Calculated properties

[r²SCAN ΔSCF on r²SCAN+rVV10 geometries] clean α-Al2O3(0001) surface, surface Al atom (bonded to 3 O, and to O of the adsorbate; 0.5 Å above the adsorbate-free surface's top heavy atom) beside intact adsorbed CO2, coverage 0.73 × 10¹⁴ cm⁻²: aluminum 2p3/2 core-electron binding energy shift (ΔCEBE) from the same level in the substrate = 0.95 eV, initial-state part of BE(Al 2p3/2) − BE(substrate Al 2p3/2) = 0.48 eV, final-state relaxation term in BE(Al 2p3/2) − BE(substrate Al 2p3/2) = 0.47 eV